DFT results

* V_Si near the interface of SiO2 on strain-relaxed Si0.25Ge0.75(001), 1.0 Å into the Si0.25Ge0.75 from interface 1, at a site bonded to 1 Ge + 1 O + 2 Si: HSE (remark: one site in one model; includes a wider rearrangement of the stack; not converged with the cell's size; this method missed its lab check) trap energy ET − Ev in Si0.25Ge0.75 band-edge reference, vertical transition -1 → -2 0.88 eV, relaxation energy after the vertical transition from charge -1 to -2 0.26 eV, trap energy ET − Ev in Si0.25Ge0.75 band-edge reference, vertical transition -2 → -1 0.42 eV, relaxation energy after the vertical transition from charge -2 to -1 0.21 eV, mass-weighted atomic displacement on charge capture or emission, ΔQ (-1/-2) 3.0 amu^½ Å